Compound & Symmetry & System & Method & Remark & Result \\
\hline
Sb3Se2 & R-3m & -2.4% biaxial strain in the (0001) plane & r²SCAN & doubtful & E(ε) − E(0) 7.417 meV atom⁻¹ \\
hexagonal SnSi$_3$ & P$\bar{6}$m2, hexagonal & +1% axial strain along [0001] at fixed cross-section & mBEEF & - & E(ε) − E(0) 1.422 meV atom⁻¹; uniaxial stress (+ tensile, − compressive) 1.911 GPa \\
face-centered cubic Au & - & ε_[110] = +2%, uniaxial & r²SCAN & doubtful & E(ε) − E(0) 1.432 meV atom⁻¹ \\
α-SnSe & Pnma, orthorhombic & under +4.5% shear between [010] and [100] & rVV10 & - & E(ε) − E(0) 1.463 meV atom⁻¹; shear stress σ$_s$ 0.366 GPa \\
monoclinic Cd$_2$Zr$_3$O$_8$ & C2/m, monoclinic & ε_[001] = -1.6%, uniaxial & PET-MAD-S 1.6 (machine-learned potential) & - & E(ε) − E(0) 1.950 meV atom⁻¹; uniaxial stress (+ tensile, − compressive) -2.555 GPa \\
tetragonal La$_4$Pd$_2$Zn$_2$BC & I4/mmm, tetragonal & ε_[100] = -1.2%, uniaxial & PET-MAD-S 1.6 (machine-learned potential) & - & E(ε) − E(0) 0.299 meV atom⁻¹; uniaxial stress (+ tensile, − compressive) -0.400 GPa \\
zinc-blende MgSe & F-43m & +2.4% biaxial strain in the (111) plane, other dimensions held & MACE-MPA-0 (machine-learned potential) & - & E(ε) − E(0) 10.88 meV atom⁻¹; direction-averaged in-plane stress σ$_{ip}$ (positive for tension) 2.544 GPa \\
Hg2Zn2Se3Te & Cm & -1.2% biaxial strain in the (001) plane & PET-MAD-S 1.6 (machine-learned potential) & - & E(ε) − E(0) 1.705 meV atom⁻¹; direction-averaged in-plane stress σ$_{ip}$ (positive for tension) -0.814 GPa \\
tetragonal BaMgIn$_3$ & I$\bar{4}$m2, tetragonal & -0.5% (001) biaxial strain & SevenNet-0 (machine-learned potential) & - & E(ε) − E(0) 0.165 meV atom⁻¹; direction-averaged in-plane stress σ$_{ip}$ (positive for tension) -0.176 GPa \\
delafossite CuGaO2 & R-3m & -0.8% uniaxial strain along [0001] & LDA & - & E(ε) − E(0) 1.005 meV atom⁻¹; uniaxial stress (+ tensile, − compressive) -3.797 GPa \\
trigonal Sn$_3$Ge$_4$C & P3m1, trigonal & ε_[0001] = +1%, uniaxial & r²SCAN & - & E(ε) − E(0) 1.121 meV atom⁻¹; uniaxial stress (+ tensile, − compressive) 1.499 GPa \\
TaW3Mo4 & Pmmm & -1.5% biaxial strain in the (100) plane & PET-OMat-S (machine-learned potential) & - & E(ε) − E(0) 11.61 meV atom⁻¹; direction-averaged in-plane stress σ$_{ip}$ (positive for tension) -7.839 GPa \\
orthorhombic BaCaBi$_2$O$_4$I$_2$ & Amm2, orthorhombic & +3% (001) biaxial strain & r²SCAN & - & E(ε) − E(0) 13.93 meV atom⁻¹; direction-averaged in-plane stress σ$_{ip}$ (positive for tension) 3.050 GPa \\
alpha′-Ag$_3$In & Pm$\bar{3}$m, cubic & under +3.6% shear between [110] and [001] & r²SCAN+rVV10 & doubtful & E(ε) − E(0) 1.789 meV atom⁻¹ \\
monoclinic InGeS$_3$ & C2/m, monoclinic & -2% (001) biaxial strain & LDA & - & E(ε) − E(0) 3.820 meV atom⁻¹; direction-averaged in-plane stress σ$_{ip}$ (positive for tension) -1.463 GPa \\
monoclinic AlB$_2$N$_3$ & Cm, monoclinic & -3% axial strain along [100] at fixed cross-section & r²SCAN+rVV10 & - & E(ε) − E(0) 7.079 meV atom⁻¹; uniaxial stress (+ tensile, − compressive) -8.540 GPa \\